Simulation summary

Formula, Symmetry, Case, Functional, Remark, Result
ScTiCu4Ga2, P4/mmm, "(101) surface, ending in Cu over 2 Ga and, on the other side, ending in Cu over ScTi", r2SCAN meta-GGA, -, average surface energy of the two slab faces 1.80 J/m²; half the trace of the mean surface stress tensor (tensile positive) 2.0 N/m
β-Ga2O3, C2/m, "Au_i, in the growth that favours it most", r2SCAN with HSE06 band edges, further charges may be stable, formation energy with the Fermi level at midgap 4.28 eV
rhombohedral Pb2O3, R-3, "Cl_O, in equilibrium with the phases into which the crystal would decompose", r2SCAN+rVV10 with HSE06 band edges, further charges may be stable, formation energy with the Fermi level at midgap 1.47 eV
monoclinic HfO2, P21/c, La on Hf's site next to S on O's site, HSE06 hybrid DFT, the host may rearrange around La_Hf–S_O(+3); a level of La_Hf–S_O may be missing, metastable (3+/4+) charge transition level above the VBM 0.49 eV; metastable (3+/4+) charge transition level below the CBM 5.20 eV; metastable (2+/3+) charge transition level above the VBM 2.20 eV; metastable (2+/3+) charge transition level below the CBM 3.48 eV
orthorhombic Tm3B5O12, Pmna, "V_O, site 4h at 0 0.24 0.93, in the growth that favours it most", r2SCAN with HSE06 band edges, further charges may be stable, formation energy with the Fermi level at midgap 1.75 eV
Sr2Mn(PO4)(P2O7), P21/c, "(010) surface, ending in Sr (out of SrMnPO3) over O, O (out of PO3), O, PO2 (out of PO3), MnPO (out of SrMnPO) and 2 O", r2SCAN+U, -, outward shift δz of outer Sr atoms with respect to mid-slab -0.38 Å
orthorhombic PbB4O7, Pmn2_1, Tl_Pb, r2SCAN with HSE06 band edges, -, zero-phonon line for electron capture in charge state 0 3.95 eV; Franck–Condon shift for electron capture at charge 0 0.94 eV; average vibrational quantum for electron capture by a centre of charge 0 86 meV; lower-bound estimate of the Huang–Rhys parameter S for electron trapping in charge state 0 11.0; configuration-coordinate crossing-point barrier for electron capture by the 0 charge state 2.40 eV; emission maximum assuming radiative electron capture by a center of charge 0 3.01 eV
TiAl3-type VPd3, -, "neutral Vac_Pd, site 2b at 0 0 0.5, Pd-rich", r2SCAN meta-GGA, -, unrelaxed formation energy E_f 1.63 eV; ΔM_net 0.2 μ_B
4H-SiC, -, (Ga_Si + C_Si) complex, HSE06 hybrid DFT, -, pair binding energy for C_Si^0 + Ga_Si^0 ⇌ (C_Si–Ga_Si)^0 (> 0 is attractive) 0.29 eV; pair binding energy for C_Si^0 + Ga_Si^- ⇌ (C_Si–Ga_Si)^- (> 0 is attractive) 0.07 eV
monoclinic SrGeS3(1 0 0) surface, C2/m, "Sr termination above 2 S, from the bulk band edges", r2SCAN+rVV10, -, conduction band minimum below the vacuum level 4.18 eV
tetragonal CuO(1 0 1) surface, P4_2/mmc, "O termination above 2 Cu, from the bulk band edges", HSE06 hybrid DFT, -, conduction band minimum below the vacuum level 3.69 eV
Cd7ZnTe8, F-43m, "(110) surface, ending in Cd3ZnTe4 over Te, from the bulk band edges", HSE06 hybrid DFT, -, conduction band minimum below the vacuum level 4.14 eV
tetragonal BaSr4Au2O8, I4/mmm, N_O, r2SCAN with HSE06 band edges, -, emission bandwidth at room temperature for hole capture by a center of charge -1 0.49 eV
monoclinic Cr(SO4)F(1 1 -1) surface, C2/c, "O termination above S, O and 2 O, from the bulk band edges", HSE06 hybrid DFT, -, valence band maximum below the vacuum level 10.98 eV
thortveitite-type Ca2As2O7, C2/m, "(001) surface, ending in half a plane of Ca over 2 O, from the bulk band edges", HSE06 hybrid DFT, -, conduction band minimum below the vacuum level 3.01 eV
orthorhombic CaPdP2O7, Imma, Pd_Ca, r2SCAN with HSE06 band edges, further charges may be stable, number of singly occupied orbitals in the 0 charge state 2; number of singly occupied orbitals in the -1 charge state 1
double perovskite Sr2DyNbO6, -, Sr_Dy, r2SCAN with HSE06 band edges, -, zero-phonon line for electron capture in charge state 0 3.86 eV; Franck–Condon shift for electron capture at charge 0 1.53 eV; average vibrational quantum for electron capture by a centre of charge 0 53 meV; lower-bound estimate of the Huang–Rhys parameter S for electron trapping in charge state 0 28.6; configuration-coordinate crossing-point barrier for electron capture by the 0 charge state 0.89 eV; emission maximum assuming radiative electron capture by a center of charge 0 2.34 eV
rhombohedral Cu2MnTi3S8(0001) surface, R-3m, half a layer of Mn termination above Cu, r2SCAN meta-GGA, -, mean in-plane tensile surface stress -0.6 N/m
orthorhombic HgCd2SeS2, Cmc2_1, "V_Hg, in the growth that favours it most", r2SCAN+rVV10 with HSE06 band edges, further charges may be stable, formation energy in the +4 charge state with the Fermi level at the valence band maximum 1.53 eV; formation energy in the +3 charge state with the Fermi level at the valence band maximum 1.26 eV; formation energy in the +2 charge state with the Fermi level at the valence band maximum 1.03 eV; formation energy in the +1 charge state with the Fermi level at the valence band maximum 2.04 eV; formation energy in the 0 charge state with the Fermi level at the valence band maximum 2.06 eV; formation energy in the -1 charge state with the Fermi level at the valence band maximum 2.54 eV
monoclinic Cu3GaAl2Se6(1 1 -2) surface, C2, "3 Se termination above Ga2Al, 3 Se and 3 Al and, on the other side, 3 Cu termination above 3 Se, 3 Cu, 3 Se and 3 Al", r2SCAN meta-GGA, -, average surface energy of the two slab faces 0.46 J/m²; half the trace of the mean surface stress tensor (tensile positive) 0.1 N/m
fct CoPt, -, isolated Nb impurity, r2SCAN meta-GGA, it replaces Co; with a chemical potential of -0.1 eV for the replaced atom, enthalpy of dissolution of the solute from its elemental form -1.68 eV
Au4In, C2/m, "(111) surface, ending in Au4In over Au4In", r2SCAN meta-GGA, -, outward shift δz of outer Au atoms with respect to mid-slab -0.01 Å; outward shift δz of outer In atoms with respect to mid-slab 0.21 Å
orthorhombic Mg2(BO3)F, Pnma, "O_F, in the growth that favours it most", r2SCAN with HSE06 band edges, further charges may be stable, formation energy in the 0 charge state with the Fermi level at the valence band maximum 0.90 eV; formation energy in the -1 charge state with the Fermi level at the valence band maximum 3.06 eV
monoclinic Mg2Cd2Te3Se, C2, V_Se, r2SCAN+rVV10 with HSE06 band edges, -, (0/2+) charge transition level above the VBM 0.98 eV; (0/2+) charge transition level below the CBM 1.34 eV; (-/0) charge transition level above the VBM 2.28 eV; (-/0) charge transition level below the CBM 0.04 eV